Computed values

## rutile RuO$_2$, +2% biaxial (001) strain at constant perpendicular cell length
PBEsol results
computed bandgap energy: 0.00 eV
experiment: unstrained RuO2 (rutile, P42/mnm): band gap 0 eV (metallic, no gap)

## HfLi$_8$O$_6$ (space group #148), under biaxial strain of -1.5% in the (0001) plane
LDA results
computed bandgap energy: 5.38 eV

## Cu$_3$AuOS (space group #160), constrained to the AgCu$_3$OS lattice
HSE06 results
computed bandgap energy: 1.13 eV

## NaPt3B (space group P6/mmm)
PBE results
computed bandgap energy: 0.00 eV

## PbCl2-type BaI$_2$, uniaxial [100] strain of +2.25%, laterally clamped
PBE0 results
computed bandgap energy: 5.17 eV

## PbS (space group Fm-3m), on the lattice of BaS
HSE06 results
computed bandgap energy: 1.53 eV
experiment: unstrained PbS (phase not stated): band gap 0.41 eV (bulk value)

## rock-salt CdTe (space group Fm-3m), +1% biaxial strain in the (001) plane, other dimensions held
PBE results
computed bandgap energy: 0.00 eV
experiment: unstrained CdTe (phase not stated): band gap 1.5 eV (rounded value)

## Zr$_3$O (space group #155), strained +2.25% in shear between [0001] and [1$\bar{1}$00]
PBE results
computed bandgap energy: 0.00 eV

## B4 MgO
GW (G₀W₀@LDA) results
computed bandgap energy: 6.03 eV
experiment: MgO (Fm-3m): band gap 7.7 eV (approximate)

## γ′-Co$_4$N, uniaxial [111] strain of +2.4%, laterally clamped
PBEsol results
computed bandgap energy: 0.00 eV

## ScIn2AlO6 (space group R3)
RPBE results
computed bandgap energy: 2.79 eV

## Tl$_3$HgNa$_4$ (space group #115)
WC results
computed bandgap energy: 0.00 eV

## SnSi3C4 (space group P-43m), +0.5% biaxial strain in the (111) plane
GW (G₀W₀@PBE) results
computed bandgap energy: 2.43 eV

## SiGe (space group Cm), +0.8% biaxial strain in the (010) plane
HSE06 results
computed bandgap energy: 1.07 eV
experiment: Si0.5Ge0.5 (alloy, amorphous): optical gap 1.43 eV (film, hydrogenated a-Si,Ge:H, about 50 at.% Ge, magnetron sputtered, Tauc plot)

## InAlN2 (space group P3m1), -3% biaxial strain in the (0001) plane
HSE06 results
computed bandgap energy: 0.92 eV
experiment: Al0.5In0.5N (alloy, wurtzite, P63mc): optical gap 2.56 eV (film, sputtered on sapphire, degenerate n-type 10^20-10^21 cm-3, Burstein-Moss shifted)

## BiMn$_2$I (space group #156)
RPBE results
computed bandgap energy: 0.70 eV